First-principles data

| Crystal | Symmetry | Case | Functional | Calculated band gap Eg [eV] | experiment |
|---|---|---|---|---|---|
| Ta2HfCN2 | P3m1, #156 | - | r2SCAN | 0.00 | - |
| ZrSiO4 | P4/nbm | - | HSE06 | 5.25 | ZrSiO4 (phase not stated): band gap 6.5 eV (approximate) |
| BiCe2O2 | I4/mmm, #139 | (100) biaxial strain, ε = +1.5% | PBEsol | 0.00 | - |
| ordered Cs0.5K0.5Br0.5I0.5 | P4mm, #99 | (100) biaxial strain, ε = -2% | HSE06@PBE | 4.93 | - |
| ScGe2SbS5 | - | two-dimensional crystal | LDA | 0.86 | - |
| SbTaN2O | Fmmm, #69 | - | SCAN | 0.35 | - |
| ordered Si2.25Ge0.75N4 | P1, #1 | - | WC | 3.80 | - |
| tetragonal PbO | - | (001) biaxial strain, ε = -0.5% | HSE06 | 1.96 | unstrained PbO (tetragonal, P4/nmm): band gap 1.9 eV (indirect) |
| Cr2AlNbSe6 | R3 | - | HSEsol | 0.00 | - |
| ordered Cd0.5Mg0.5S | R3m, #160 | +1.5% (0001) biaxial strain, out-of-plane dimension fixed | PBE | 1.76 | - |
| ZrSi7C8 | P3m1 | - | HSE06@PBE | 1.75 | - |
| AlCl3 | C2/m, #12 | [010] axis strained by +1%, remaining dimensions unchanged | PBE0 | 7.34 | - |